## Mo(110), with half a layer of O in threefold hollows (2×1), surface O atom (bonded to 3 Mo, and to B of the adsorbate; 0.2 Å above the adsorbate-free surface's top heavy atom; one of 2 alike) beside reacted B2H6 (split into B2H5 (on Mo and O) and H (on Mo)), coverage 0.89 per nm²
r²SCAN+rVV10 results
remark: other products may be lower
smallest bonded O–Mo distance: 2.09 angstrom
maximum O–Mo bond length: 2.22 angstrom
r(O_surf–B_ads): 1.46 angstrom